Computed values

Task: estimate the PET-OMat-S (machine-learned potential) result for W₂GeSiO₈ (Cmm2).
Answer: incompressibility 224 GPa

Q: What does LDA give for L12 ScPt₃ (Pm3̄m)?
A: The incompressibility is 247 GPa.

Q: What does PET-OMat-S (machine-learned potential) give for AuCuSb₂ (P3̄m1)?
A: The incompressibility is 77 GPa.

Task: estimate the r²SCAN result for InW₃ (Fm3̄m).
Answer: incompressibility 257 GPa

Task: estimate the r²SCAN result for 2H-GaAs.
Answer: incompressibility 74 GPa
Experiment gives GaAs (F-43m) a bulk modulus of 74.66 GPa (298 K, isothermal).

Task: estimate the PET-OMAD-S (machine-learned potential) result for ordered GaP₀.₅Sb₀.₅ (P4̄m2) (at the lattice parameters of Ga₂AsSb).
Answer: incompressibility 44 GPa

Task: estimate the PBE+D3 result for ordered AlAs₀.₅P₀.₅ (R3m).
Answer: incompressibility 76 GPa

Q: What does rev-vdW-DF2 give for galena (PbS) (Fm3̄m)?
A: The incompressibility is 57 GPa.
In experiments on it, the bulk modulus is 62.8 GPa (rocksalt (B1)).

Q: What does r²SCAN give for wurtzite AlSb?
A: The incompressibility is 56 GPa.
As measured, AlSb (F-43m) has a bulk modulus of 58.17 GPa.

Q: What does SevenNet-0 (machine-learned potential) give for CoNi2Al6 (I4/mmm)?
A: The incompressibility is 131 GPa.

Task: estimate the PET-OMat-S (machine-learned potential) result for TiNb₂N₃ (P3̄m1).
Answer: incompressibility 274 GPa

Q: What does rev-vdW-DF2 give for B3N2Sb (P31m)?
A: The incompressibility is 39 GPa.